Calculated properties

Task: estimate the r2SCAN (VASP, relaxed) result for sample 1 of silicon contacted by amorphous Ti0.50Si0.50 with the Si atom at site 4 of plane 3 (adjacent to 1 Ti and 4 Si) replaced by Sb.
Answer: segregation energy from the bulk -0.844 eV, shift of the electron barrier 0.126 eV and volume added by the dopant 7.84 Å³

Task: estimate the PET-MAD (a learned potential) result for a (10-11) grain boundary in Ru with O for its roomy atom.
Answer: segregation energy per defect -0.395 eV, boundary energy -0.0811 J/m² and excess volume 0.991 Å

Q: What does ωB97M-V (Psi4, def2-TZVPD) give for the BF insertion step at the H3Si–SiH2SiH3 bond?
A: The insertion barrier is 95.32 kJ/mol, the reaction energy is -140.88 kJ/mol and the singlet-triplet gap of the attacker is 359.10 kJ/mol.

Q: What does PET-MAD (a learned potential) give for Si hopping along C(for Si²⁺)-O-Si³⁺ at a Si(111)/SiO2 interface, model A (across 12: Si-O-Si 135°)?
A: The formation energy relative to the atom in crystalline Si is 0.683 eV and the migration barrier is 3.12 eV.

Task: estimate the HSE06 (VASP, k points: 12) result for the +3.5%-strained Ti/Rh/Ir(111) surface (one Ti layer) with adsorbed oxygen.
Answer: O adsorption energy at 1/4 ML -7.24 eV and change in work function at 1/4 ML 0.40 eV

Task: estimate the a tunnelling model on r2SCAN (VASP, unrelaxed) result for substitutional As on Si site 1 (6 Ti and 2 Si neighbors) in the film of the amorphous Ti0.50Si0.50/Si contact (sample 11).
Answer: log10 of the contact resistivity in Ω cm² -9.23

Q: What does PET-MAD (a learned potential) give for a (21-30)-plane grain boundary in elemental Ru?
A: The boundary energy is 1.51 J/m² and the excess volume is 0.228 Å.

Task: estimate the r2SCAN result for the B-for-Si substitution in layer 4 of a-Ti0.50(Si,Ge)0.50/Si0.5Ge0.5 interface sample 14 (site 1, NN: 2 Ge + 2 Si).
Answer: volume added by the dopant -11.3 Å³, energy left once the dopant is taken out 0.00065 eV and volume change left once the dopant is taken out, in size 0.13 Å³

Q: What does PET-MAD (a learned potential) give for the Si⁰ → Si²⁺ → O hop of C in Si(001)/SiO2 interface model B (entry 12, d_Si-Si = 2.34 Å, θ_Si-O-Si = 138°, strain ε = +4.0%)?
A: The formation energy relative to the atom in crystalline Si is 1.42 eV and the energy change in the hop is 1.41 eV.

Q: What does kinetic Monte Carlo on the mean of r2SCAN and BEEF-vdW give for O/W(110) (2 L O2 at 450 K)?
A: The oxygen coverage is 0.18 ML.

Task: estimate the PET-MAD (a learned potential) result for a Σ5(310) grain boundary in Mo with S at interstitial site 1 and C at interstitial site 2.
Answer: segregation energy per defect -2.13 eV and excess volume 1.05 Å

Task: estimate the HSE06 (our DFT code, free layers: 2, k points: 12, layers: 6) result for oxygen on Ir(111) at +1% strain.
Answer: O adsorption energy at 1/4 ML -1.66 eV and change in work function at 1/4 ML 0.32 eV

Q: What does r2SCAN (VASP, free layers: 2, k points: 12, layers: 4) give for O_ads on (110)-oriented Nb?
A: The O adsorption energy at 1/4 ML is -4.99 eV and the change in work function at 1/4 ML is -0.17 eV.

Q: What does the mean of r2SCAN and BEEF-vdW give for O/Pt(1 ML)/Au(111)?
A: The O adsorption energy at 1/4 ML is -1.51 eV, the O adsorption energy from 1/4 to 1/2 ML is -0.93 eV, the O adsorption energy from 1/2 to 1 ML is 0.371 eV, the change in work function at 1/4 ML is -0.081 eV, the upright O vibration at 1/4 ML is 386 cm⁻¹ and the energy of swapping the top two layers under oxygen is 0.39 eV/atom.

Task: estimate the PET-MAD (a learned potential, unrelaxed) result for In for Si in plane 2 (site 3, with 1 Ti and 4 Si as neighbours) at a contact of amorphous Ti0.50Si0.50 on Si, sample 19.
Answer: segregation energy from the bulk -0.485 eV

Task: estimate the PET-MAD (a learned potential) result for the copper sigma-11 (332) grain boundary.
Answer: excess volume 0.231 Å

Q: What does PET-MAD (a learned potential) give for O/Mg(1 ML)/Mo(110)?
A: The O adsorption energy at 1/4 ML is -5.35 eV, the O adsorption energy from 1/4 to 1/2 ML is -5.75 eV, the O adsorption energy from 1/2 to 1 ML is -2.92 eV and the upright O vibration at 1/4 ML is 279 cm⁻¹.

Q: What does PET-MAD (a learned potential) give for B migration in the +1 charge state along Si³⁺–O–Si³⁺ at the Si(110)/SiO2 interface (model E, across site 21, Si–O–Si angle 139°)?
A: The energy change in the hop is 0.124 eV and the migration barrier is 1.60 eV.

Q: What does PET-MAD (a learned potential) give for O2 on a one-atom-thick Pt overlayer on Pd(111) in the presence of 1/2 ML of O adatoms?
A: The O2 dissociation barrier is 0.14 eV and the O2 dissociative adsorption energy is -0.759 eV.

Task: estimate the HSE06 (CP2K, on a learned potential's structure) result for the arsenic jump along the Si⁰-Si²⁺-O linkage with its Si²⁺ replaced by Sn in model A of the Si(001)-SiO2 interface (entry 32, Si-Si = 2.36 Å, Si-O-Si = 142°).
Answer: energy change in the hop 1.25 eV and migration barrier 2.09 eV

Q: What does r2SCAN (VASP, on a learned potential's structure, coarse mesh) give for a Σ9(114) grain boundary in W with S in hole 1?
A: The segregation energy per defect is -2.92 eV.

Task: estimate the PET-MAD (a learned potential) result for O* on +0.6%-strained W/W/Pt(111).
Answer: O adsorption energy at 1/4 ML -5.19 eV, O adsorption energy from 1/4 to 1/2 ML -5.38 eV, O adsorption energy from 1/2 to 1 ML -4.95 eV and upright O vibration at 1/4 ML 523 cm⁻¹

Q: What does PET-MAD (a learned potential, unrelaxed) give for S in a void on the film side of the a-Ti0.50Ge0.50/Ge interface (sample 2, site 1, coordinated by 3 Ti and 5 Ge)?
A: The segregation energy from the bulk is 0.0243 eV.

Q: What does PET-MAD (a learned potential) give for O hopping along Si²⁺-O-Si⁴⁺ at a Si(001)/SiO2 interface, model A (across 15: Si-O-Si 142°)?
A: The formation energy relative to the atom in crystalline Si is 4.48 eV and the energy change in the hop is 0.000244 eV.

Task: estimate the PET-MAD (a learned potential, unrelaxed) result for sample 23 of silicon contacted by amorphous Ti0.50Si0.50 with the Si atom at site 2 of plane 1 (adjacent to 3 Ti and 3 Si) replaced by Sn.
Answer: segregation energy from the bulk -0.292 eV

Q: What does PET-MAD (a learned potential) give for a Σ9(221) grain boundary in Cu with S at interstitial site 3?
A: The segregation energy per defect is -0.0857 eV and the excess volume is 0.973 Å.

Q: What does HSE06 + SOC give for P substituting for Ge in plane 5 (site 3, 2 Ge and 2 Si neighbors) at the a-Ti0.50(Si,Ge)0.50/Si0.5Ge0.5 interface, sample 22?
A: The segregation energy from the bulk is -0.437 eV and the shift of the electron barrier is -0.886 eV.

Q: What does kinetic Monte Carlo on PET-MAD (a learned potential) give for O/Ru(1 ML)/Pt(111) (3 L O2 dosed at 350 K)?
A: The oxygen coverage is 0.53 ML.

Q: What does the mean of r2SCAN and BEEF-vdW give for oxygen adsorbed on a single atomic layer of rhenium on ruthenium (0001) subjected to -2% strain?
A: The O adsorption energy at 1/4 ML is -3.17 eV, the O adsorption energy from 1/4 to 1/2 ML is -3.09 eV, the change in work function at 1/4 ML is 0.01 eV, the upright O vibration at 1/4 ML is 563 cm⁻¹ and the energy of swapping the top two layers under oxygen is 0.13 eV/atom.

Q: What does PET-MAD (a learned potential) give for Al hopping along Si⁰-Si³⁺-O at a Si(001)/SiO2 interface, model A (entry 5: Si-Si 2.33 Å, Si-O-Si 131°)?
A: The energy change in the hop is -1.19 eV and the migration barrier is 0.0115 eV.

Task: estimate the PET-MAD (a learned potential) result for S hopping along Si⁰-Si²⁺-O at a Si(001)/SiO2 interface, model B (entry 55: Si-Si 2.36 Å, Si-O-Si 153°) at -1.5% strain with charge +1.
Answer: energy change in the hop 2.24 eV and migration barrier 3.21 eV

Q: What does a tunnelling model on r2SCAN (VASP, relaxed) give for In substituting for Ge in plane 2 (site 3, 1 Ge and 3 Si neighbors) at the a-Ti0.33(Si,Ge)0.67/Si0.5Ge0.5 interface, sample 3?
A: The log10 of the contact resistivity in Ω cm² is -9.12.